Computed values

crystal  symmetry  system  functional  remark  bulk modulus [GPa]  experiment
BaAuZn2Ga  I4mm  -  PBEsol  -  63  -
In2GaSbAs4  I-42m  -  MACE-MPA-0 (machine-learned potential)  -  46  -
CsBaP  P4/nmm  -  MACE-MPA-0 (machine-learned potential)  -  16  -
UAs  P63/mmc  -  r²SCAN  doubtful  59  UAs (Fm-3m): bulk modulus 90 GPa
LuCuO3  Pm-3m  lattice parameters set to LaCuO3 values  PBEsol  -  140  -
Sc4IrCu3  I4/mmm  I4/mmm-ordered, unlike-pair fraction 50%  PBEsol  -  115  -
HgScAu  P6_3/mmc  -  MACE-MPA-0 (machine-learned potential)  -  85  -
potassium hexahydridosilicate  Fm-3m  -  PBEsol  -  22  -
VPt3  P6_3/mmc  -  MACE-MPA-0 (machine-learned potential)  -  237  -
Ti3Ru2Al  P4/mmm  -  r²SCAN  -  181  -
TiPt2S2Se4  P3m1  at 0.5 GPa  rVV10  -  52  -
TiTaV2C4  C2/m  -  PET-OMat-S (machine-learned potential)  -  278  -